DFT results

Within revPBE, a film, in (100) orientation, of Ga<sub>3</sub>Ta (slab thickness of about 10 Å) is found to have a density of states within about 0.2 eV of the Fermi level of 0.428 states/eV per atom.
Within PBE, orthorhombic tridymite (SiO<sub>2</sub>) (C222<sub>1</sub>) is found to have a calculated widest gap near the Fermi level of 5.518 eV and a calculated gap between filled and empty levels of 5.518 eV. In the lab, SiO2 (α-quartz, P3121) shows a band gap of 8.9 eV.
the SnGe(11-20) surface (R-3m) (hydrogen-terminated film, 6.6 Å thick) was studied in r2SCAN, where its electron affinity equals 3.89 eV.
Within PBE, Sc2B2S5O (C2) is found to have a hole mass (harmonic mean over directions) of 0.602 m_e, a shear modulus (Hill average) of 29.11 GPa, a Young's modulus (Hill average) of 76.91 GPa, a highest zone-centre vibration of the computed cell of 1128 cm⁻¹, an energy of mixing from ScBO3 and ScBS3 in the R-3c structure of 48.31 meV/atom and a Poisson's ratio (Hill average) of 0.321.
The (100) surface of KMgSb (P4/nmm) (4.8 Å film) was studied in HSE06@PBE, where its ionization potential equals 3.46 eV.
A neutral oxygen monovacancy in 2H delafossite CoAgO<sub>2</sub> (32-atom supercell, referenced to the pure elements) was studied in r2SCAN+rVV10, where its formation energy equals 3.85 eV.
Within MACE-MPA-0 (machine-learned potential), LaSbOSe<sub>2</sub> (P4/nmm) (remark: without LO-TO splitting) is found to have a highest zone-center phonon of 440 cm-1.
Within PBE+D3(BJ), In2Al2GaAs5 (C2) (remark: doubtful: it includes the strain energy of another functional's geometry) is found to have a formation energy of -0.30 eV/atom.
A freestanding sheet of MoWSe<sub>4</sub> (Pmma) (3-layer stack) was studied in PET-OMat-S+D3(BJ) (machine-learned potential), where its cleavage energy equals 0.58 J/m2.
A sheet of WMoTe4 (Cm) (2 layers) was studied in GLLB-SC, where its electron effective mass equals 0.46 m_e.
Al2InNP2 (Pm) was studied in TPSS (remark: doubtful: the gap is so narrow that the bands may be inverted), where its electron effective mass equals 0.15 m_e.
Within SCAN, a substitutional yttrium impurity at the calcium site in infinite-layer CuCaO<sub>2</sub> (sublattice concentration 1/8) is found to have a density of states within about 0.4 eV of the Fermi level of 0.167 states/eV per atom.
Within PBEsol, the MoFeSi<sub>2</sub>(001) surface (P2<sub>1</sub>) (t<sub>film</sub> = 4.7 Å) is found to have a surface energy of 2.65 J/m2.
the fcc Pt(111) surface (t<sub>film</sub> = 15.9 Å) was studied in PBE, where its work function equals 5.64 eV. Measurements on the (111) surface of Pt (Fm-3m) find a work function of 5.7 eV (single crystal, (111) face, photoemission).
Ag2AlIn (Pmm2) was studied in MS2, where its calculated band gap equals 0.00 eV.
Within TPSS, a substitutional gold impurity at the nickel site in half-Heusler ZnNiSb (sublattice concentration 1/8) (remark: doubtful: it includes the strain energy of another functional's geometry) is found to have a substitution energy of 0.60 eV.